| Formula | Space group | Case | Functional | Remark | Result |
|---|---|---|---|---|---|
| first transition state in the aqueous cleavage of the Si-O bond of Si(OH)-O at a corner of the cube Si8O12, whose other corners bear H (a cluster model of SiO2) by H3PO4 | - | 3 further explicit waters, etchant at 1 mol/L, associative path; at this point: Si-O forms | ωB97M-V/SMD//B3LYP-D4 | - | Wiberg bond index (WBI) for the Si-O bond to the departing group 0.61; net atomic charge of the silicon centre from intrinsic atomic orbitals 1.90 e; q_IAO(leaving O) -1.02 e; Wiberg bond index of the forming Si–O bond 0.28 |
| CCHCHCHC(C)O* → CCHCHCC(C)O* + H* on Ir(211) | - | - | optB88-vdW//rev-vdW-DF2 | the same calculation in rev-vdW-DF2 missed its lab check | activation energy from the adsorbed reactant 0.87 eV |
| hafnon (HfSiO4) | - | Si_Hf defect, charge -1, spin 1/2, about C1 symmetry, nucleus: O with 2 Si at 1.65 to 1.75 Å and 1 Hf at 2.35 Å, 1.75 Å from the atom with the most spin | HSE06 | - | p-orbital spin population in the atom's PAW sphere 0.034 electrons |
| pair of bare Ru(0001) and, as its reference, amorphous HfO2 with 6.7 OH/nm² | - | initial uptake of bis(ethylcyclopentadienyl)ruthenium after the inhibitor butanal (100 Pa; a full layer wherever it stays), precursor pressure at the surface 10 Pa | transition-state theory on optB88-vdW//r²SCAN+rVV10 (no better than guessing on published processes) | r2SCAN+rVV10 missed its lab check on sticking probabilities; first steps on ideal surfaces, not a film's selectivity; one patch of a glass that a learned potential made; the limits are for a further step that takes 1 s or no time; this approach missed its lab check on selectivity; uptake on HfO2 is rough; uptake on Ru(0001) is rough | lower bound on the base-10 logarithm of the uptake rate on Ru(0001) relative to HfO2 at 150 °C -11.0; lower bound on the base-10 logarithm of the uptake rate on Ru(0001) relative to HfO2 at 250 °C -10.0; upper bound on log10 of the uptake-rate ratio, Ru(0001) to HfO2, at 150 °C 2.0; upper bound on log10 of the uptake-rate ratio, Ru(0001) to HfO2, at 250 °C 0.7 |
| SiC | No. 186 | substitutional Sc on the Si site at the (3,1) single Shockley stacking fault on the (0001) plane, 4H polytype, Zhdanov notation read towards the Si face, charge state -1, referenced to its bulk cubic site on the lower-energy side of the polar fault | HSE06 on r²SCAN geometries (VASP) | not checked against measurements; uncertain by about 0.005 eV from the potential step across the fault | E_site (cubic stacking, 0.9 Å from the fault midplane toward the anion face) 0.219 eV; E_seg (hexagonal stacking, 1.6 Å from the fault midplane toward the cation face) 0.147 eV; E_seg (hexagonal stacking, 4.1 Å from the fault midplane toward the cation face) -0.053 eV |
| S_Rh in Rh(110) (site depth 4.0 Å) | - | - | RPBE on rescaled rev-vdW-DF2 geometries | the same calculation in rev-vdW-DF2 missed its lab check on pure metals | S_Rh defect formation energy with chemical potentials from gas-phase H2S minus H2 for S and the elemental solid for Rh 1.30 eV; E_seg (vs. equivalent site 5.2 Å deep, negative when this site is preferred) -0.03 eV |
| rearranged form of bare β-Ga2O3(010), after replacing 2.9 O per nm² by 2 Cl each | - | reaction O(surface) + Cl2(g) → 2 Cl(surface) + 1/2 O2(g), 1.37 nm² cell | RPBE//r²SCAN+rVV10 | not checked against measurements; a rebuilt layer, which a real surface needn't reach | mean differential reaction energy over the range from zero to this coverage -0.96 eV |
| (122) twin boundary in m-HfO2 | - | - | r2SCAN | - | d_min(Hf-Hf) 3.27 angstrom; d_min(Hf-O) 1.94 angstrom; d_min(O-O) 2.46 angstrom |
| gaseous triisopropoxoaluminium (Al(OiPr)3) | - | C atom (bonded to H, O and 2 C; one of 3 alike), isolated molecule | r²SCAN on r²SCAN+rVV10 geometries | - | Bader atomic charge q(C) in the electronic ground state 0.60 e; Bader charge on C in the core-hole state, including the charge of the hole -0.53 e |
| Si(100)(2×1) with two Cl atoms per dimer (one on each Si) | - | etch step (*Si)2(*SiCl)Si• + CCl4(g) → (*Si)2(*SiCl)SiCl + CCl3(g) (the dangling bond taking Cl from CCl4), A_cell = 1.18 nm² | r²SCAN+rVV10 | its k-points omit Γ, so the gap may be too wide | highest occupied orbital energy of the initial slab on the absolute vacuum scale -6.07 eV; LUMO level of the slab before the etch step (E_vac = 0) -4.94 eV; vacuum-aligned highest occupied level of the product slab, free of gaseous products -6.21 eV; lowest unoccupied energy level of the slab relative to vacuum after the reaction step and removal of any gaseous product -4.71 eV |
| tetragonal (P42/nmc) HfO2 with B on 6.25% of the cation sites and compensating vacancies on 1.56% of the O sites | - | stress-free, one quasi-random Hf30B2O63 cell | HSE06 | not checked against measurements; the tetragonal cell is distorted, and is tetragonal only on average | shortest axis of the pseudocubic unit cell 5.059 angstrom; second-longest pseudocubic lattice parameter 5.068 angstrom; longest cell edge in the pseudocubic setting 5.193 angstrom |
| a-GaZnO (Ga:Zn = 5:1) | - | H atom (neighbours Ga at 1.65 Å (which has 3 O), Ga at 1.97 Å (4 O); nearest O at 2.53 and 2.53 Å) at an O vacancy holding one H (charge 0; as H on metal; the missing O was bonded to 2 Ga and 1 Zn; nearest metals Ga at 1.8 Å, Zn at 2.0 Å, Ga at 2.2 Å, Ga at 2.6 Å and Ga at 2.8 Å) | LAK on r²SCAN geometries | a learned potential made the glass; this form is never the stable one in HSE06 | atomic s spin population ρ_s in the PAW sphere 0.028 electrons |